Computed values

transition-state theory on optB88-vdW//r2SCAN+rVV10 predicts that the reaction N-H* + MoO2Br2 → N-MoO2Br* + HBr at a full inhibitor layer of acetylacetone (enol) (bound by Hacac + NH2* → C5H7O2* + NH3; 3.4 per nm²) on amorphous Si3N4 with 4.3 NH2 and 4.3 NH per nm² (1.16 nm² cell, gas at 10 Pa) (remark: not checked against measurements; a higher saddle may lie on the way; an unconfirmed saddle; its edge-sharing tetrahedra may be unusually reactive; one patch of a glass that a learned potential made; the slab has a lower form; with estimated vibrations) has an E_a(from adsorbed state, 400 °C) in the Arrhenius rate law of 2.42 eV, a log10(k/s⁻¹) from the adsorbed state at 400 °C of -4.9 and a log10 of the reactive uptake coefficient at 400 °C of -15.0.
transition-state theory on rev-vdW-DF2//r2SCAN+rVV10 gives the reaction O-H* + Ru(PhEt)(Et-chd) → O-Ru(PhEt)(Et-chd·H)* (Ru(PhEt)(Et-chd) = (1-ethyl-1,4-cyclohexadiene)(ethylbenzene)ruthenium) on amorphous Al2O3 with 7.2×10¹⁴ OH/cm² (1.11 nm² supercell, gas pressure 10 Pa) (remark: this method missed its lab check on sticking probabilities; a lower path may exist; crowded by its periodic images; one patch of a glass that a learned potential made; the slab has a lower form) an E_a(from adsorbed state, 250 °C) in the Arrhenius rate law of 1.51 eV, a log10(k/s⁻¹) from the adsorbed state at 250 °C of -2.3, a common logarithm of the rate coefficient for the reverse process (per second) at 250 °C of 8.2 and a log10(r_fwd / s⁻¹) per site at 250 °C, reverse reaction neglected of -7.7.
transition-state theory on r2SCAN+rVV10 predicts that the reaction O-H* + HfCp2Me2 → O-Hf(C5H5)2Me* + CH4 (HfCp2Me2 = bis(cyclopentadienyl)dimethylhafnium) on amorphous SiO2 with 4.1×10¹⁴ OH/cm² (1.45 nm² supercell, gas pressure 10 Pa) (remark: this method missed its lab check on sticking probabilities; a lower path may exist; one patch of a glass that a learned potential made; the slab has a lower form) has an E_a(from adsorbed state, 250 °C) in the Arrhenius rate law of 0.38 eV, a log10 of the prefactor of the reaction from the adsorbed state in s⁻¹ at 250 °C of 12.4, a log10(k/s⁻¹) from the adsorbed state at 250 °C of 8.8, a common logarithm of the rate coefficient for the reverse process (per second) at 250 °C of -7.5 and a log10 of the reactive uptake coefficient at 250 °C of 0.0.
transition-state theory on r2SCAN+rVV10 gives the reaction MoCl5 → MoCl4* + Cl* at a full inhibitor layer of methanethiol (bound by MeSH → CH3S* + ½ H2; 7.8 per nm²), less one molecule per cell, on bare Mo(110) surface (1.54 nm² supercell, gas pressure 10 Pa) (remark: not checked against measurements; each molecule is taken to wait as the bound ion; from a constrained structure, not a true saddle; the adsorbed precursor is ionized, so this holds only at about one per cell; the inhibitors move aside, over an unknown barrier; with estimated vibrations) an E_a(from adsorbed state, 400 °C) in the Arrhenius rate law of 0.96 eV, a log10 of the prefactor of the reaction from the adsorbed state in s⁻¹ at 400 °C of 12.0, a log10(k/s⁻¹) from the adsorbed state at 400 °C of 4.8 and a log10(r_fwd / s⁻¹) per site at 400 °C, reverse reaction neglected of 4.0.
transition-state theory on r2SCAN+rVV10 predicts that the reaction C4H7O* + H2O → butanal + OH* at a full inhibitor layer of butanal (bound by butanal → C4H7O* + ½ H2; 3.8 per nm²) on bare Ru(0001) surface (1.57 nm² supercell, gas pressure 10 Pa) (remark: this method missed its lab check on layers' densities and losses; includes a rearrangement of the surface) has an E_a(from adsorbed state, 250 °C) in the Arrhenius rate law of 0.46 eV, a log10 of the prefactor of the reaction from the adsorbed state in s⁻¹ at 250 °C of 12.7 and a log10(k/s⁻¹) from the adsorbed state at 250 °C of 8.2.
transition-state theory on ωB97M-V//r2SCAN+rVV10 predicts that the reaction O-H* + HfCl4 → O-HfCl3* + HCl at a full inhibitor layer of butanethiol (bound by BuSH + OH* → C4H9S* + H2O; 2.7 per nm²) on amorphous TiO2 with 4.1×10¹⁴ OH/cm² (1.46 nm² supercell, gas pressure 10 Pa) (remark: not checked against measurements; an unconfirmed saddle; one patch of a glass that a learned potential made; with estimated vibrations) has an E_a(from adsorbed state, 250 °C) in the Arrhenius rate law of 1.17 eV, a log10(k/s⁻¹) from the adsorbed state at 250 °C of 1.9, a common logarithm of the rate coefficient for the reverse process (per second) at 250 °C of 11.7 and a log10 of the reactive uptake coefficient at 250 °C of 0.0.
transition-state theory on rev-vdW-DF2//r2SCAN+rVV10 predicts that the reaction C6H18NSi2* + H2O → SiMe3(NHSiMe3) + OH* at a full inhibitor layer of hexamethyldisilazane (bound by SiMe3(NHSiMe3) → Si2C6H18N* + ½ H2; 2.0 per nm²) on bare W(110) surface (1.48 nm² supercell, gas pressure 10 Pa) (remark: r2SCAN+rVV10 missed its lab check on layers' densities and losses; a higher saddle may lie on the way; includes a rearrangement of the surface; some of the layer's molecules broke further as it was packed) has an E_a(from adsorbed state, 250 °C) in the Arrhenius rate law of 0.74 eV and a log10(k/s⁻¹) from the adsorbed state at 250 °C of 8.2.
transition-state theory on optB88-vdW//r2SCAN+rVV10 predicts that the reaction C6H6N* + H2 → aniline + H* at a full inhibitor layer of aniline (bound by aniline → C6H6N* + ½ H2; 4.5 per nm²) on bare TiN(100) surface (1.78 nm² supercell, gas pressure 10 Pa) (remark: r2SCAN+rVV10 missed its lab check on layers' densities and losses) has an E_a(from adsorbed state, 250 °C) in the Arrhenius rate law of 0.50 eV, a log10(k/s⁻¹) from the adsorbed state at 250 °C of 7.0, a common logarithm of the rate coefficient for the reverse process (per second) at 250 °C of 11.4, an Arrhenius activation energy for product desorption into the gas phase at 250 °C of 1.68 eV, a log10[k_des(product) (s⁻¹)] at 250 °C of 2.4 and a log10 of the reactive uptake coefficient at 250 °C of -15.6.
transition-state theory on rev-vdW-DF2//r2SCAN+rVV10 gives the reaction [C4H9S]* + Hf(MeCp)2Me2 → Me* + [C4H9S]Hf(MeCp)2Me (Hf(MeCp)2Me2 = dimethylbis(methylcyclopentadienyl)hafnium) at a full inhibitor layer of butanethiol (bound by BuSH + OH* → C4H9S* + H2O; 3.3 per nm²) on amorphous HfO2 with 6.7 OH per nm² (1.19 nm² cell, gas at 10 Pa) (remark: not checked against measurements; an unconfirmed saddle; one patch of a glass that a learned potential made; with estimated vibrations) an E_a(from adsorbed state, 250 °C) in the Arrhenius rate law of 1.53 eV, a log10(k/s⁻¹) from the adsorbed state at 250 °C of -3.9 and a log10 of the reactive uptake coefficient at 250 °C of -16.3.
transition-state theory on r2SCAN+rVV10 gives the reaction Hf(NEtMe)4 → C12H31HfN4* + H* (by C-H scission; Hf(NEtMe)4 = tetrakis(ethylmethylamido)hafnium) on bare Cu(100) surface (1.01 nm² supercell, gas pressure 10 Pa) (remark: this method missed its lab check on sticking probabilities; crowded by its periodic images; with estimated vibrations) an E_a(from adsorbed state, 250 °C) in the Arrhenius rate law of 0.93 eV, a log10 of the prefactor of the reaction from the adsorbed state in s⁻¹ at 250 °C of 12.4, a log10(k/s⁻¹) from the adsorbed state at 250 °C of 3.5, a common logarithm of the rate coefficient for the reverse process (per second) at 250 °C of 4.1 and a log10 of the reactive uptake coefficient at 250 °C of 0.0.